Computed values

- non-crystalline Si3N4 with areal densities of 4.3 F and 4.3 NH per square nanometre, reaction RuO4 → RuO4* (in which the surface's N-Si bond parts), 10 Pa gas pressure, 1.16 nm² cell: transition-state theory on rev-vdW-DF2//r2SCAN+rVV10 (remark: this method missed its lab check on sticking probabilities; its edge-sharing tetrahedra may be unusually reactive; one patch of a glass that a learned potential made; the slab has a lower form; with estimated vibrations) log10 of the rate constant from the adsorbed state in s⁻¹ at 250 °C 0.5
- methylated amorphous SiO2 (a model of SiOCH), with 2.8 Si-CH3 and 1.4 OH per nm², reaction Si(OH)(OtBu)3 → C12H27O4Si* + H* (by O-H scission, opening one of the surface's Si-O bonds; Si(OH)(OtBu)3 = tris(tert-butoxy)(hydroxy)silane), 1.45 nm² cell, gas at 10 Pa: transition-state theory on rev-vdW-DF2//r2SCAN+rVV10 (remark: this method missed its lab check on sticking probabilities; a lower path may exist; one patch of a glass that a learned potential made; the slab may have a lower form; with estimated vibrations) log10 of the rate constant from the adsorbed state in s⁻¹ at 250 °C -1.4
- amorphous Al2O3 with 7.2 OH per 100 Å² of surface, reaction O-H* + HfCp2Me2 → O-Hf(C5H5)Me2* + CpH (HfCp2Me2 = bis(cyclopentadienyl)dimethylhafnium), 10 Pa gas pressure, 1.11 nm² cell: transition-state theory on optB88-vdW//r2SCAN+rVV10 (remark: r2SCAN+rVV10 missed its lab check on sticking probabilities; a lower path may exist; includes a surface proton's move; one patch of a glass that a learned potential made; the slab has a lower form; with estimated vibrations) log10 of the rate constant from the adsorbed state in s⁻¹ at 250 °C 7.4
- amorphous HfO2 with 6.7 OH per 100 Å² of surface, reaction [C2H3O2]* + Ru(EtCp)2 → EtCp* + [C2H3O2]Ru(EtCp)* (Ru(EtCp)2 = bis(ethylcyclopentadienyl)ruthenium) at a full inhibitor layer of acetic acid (bound by AcOH + OH* → C2H3O2* + H2O; 6.7 per nm²), less one molecule per cell,, 10 Pa gas pressure, 1.19 nm² cell: transition-state theory on rev-vdW-DF2//r2SCAN+rVV10 (remark: not checked against measurements; from a constrained structure, not a true saddle; one patch of a glass that a learned potential made; with estimated vibrations) log10 of the rate constant from the adsorbed state in s⁻¹ at 250 °C -31.4
- clean ruthenium (0001) surface, reaction [C6H15O3Si]* + Ru(EtCp)2 → EtCp* + [C6H15O3Si]Ru(EtCp)* (Ru(EtCp)2 = bis(ethylcyclopentadienyl)ruthenium) at a full inhibitor layer of trimethoxy(propyl)silane (bound by Si(nPr)(OMe)3 → SiC6H15O3* + ½ H2; 1.9 per nm²), 10 Pa gas pressure, 1.57 nm² cell: transition-state theory on rev-vdW-DF2//r2SCAN+rVV10 (remark: not checked against measurements; a higher saddle may lie on the way; with estimated vibrations) log10 of the rate constant from the adsorbed state in s⁻¹ at 250 °C -23.0
- clean molybdenum (110) surface, reaction [C4H9O3P]H* + MoCl5 → [C4H9O3P]MoCl4* + HCl at a full inhibitor layer of butylphosphonic acid (bound by BuPO3H2 → PC4H10O3* + ½ H2; 5.9 per nm²), less one molecule per cell,, 10 Pa gas pressure, 1.54 nm² cell: transition-state theory on optB88-vdW//r2SCAN+rVV10 (remark: not checked against measurements; each molecule is taken to wait as the bound ion; from a constrained structure, not a true saddle; the adsorbed precursor is ionized, so this holds only at about one per cell; the reference layer relaxed to a lower form; with estimated vibrations) log10 of the rate constant from the adsorbed state in s⁻¹ at 400 °C -8.9
- amorphous MoO3 with 4.1 OH per nm² (a model of molybdenum's native oxide), reaction HfCpCl3 → Hf(C5H5)Cl2* + Cl* (HfCpCl3 = trichloro(cyclopentadienyl)hafnium), 1.46 nm² cell, gas at 10 Pa: transition-state theory on HSE06-D3(BJ)//r2SCAN+rVV10 (remark: r2SCAN+rVV10 missed its lab check on sticking probabilities; from a constrained structure, not a true saddle; one patch of a glass that a learned potential made; with estimated vibrations) log10 of the rate constant from the adsorbed state in s⁻¹ at 250 °C 10.4
- clean tungsten (110) surface, reaction MoCl5 → MoCl4* + Cl* at a full inhibitor layer of pentanenitrile (bound by BuCN → C5H8N* + ½ H2; 2.7 per nm²), 10 Pa gas pressure, 1.48 nm² cell: transition-state theory on rev-vdW-DF2//r2SCAN+rVV10 (remark: not checked against measurements; an unconfirmed saddle; the inhibitors move aside, over an unknown barrier; with estimated vibrations) log10 of the rate constant from the adsorbed state in s⁻¹ at 400 °C 11.7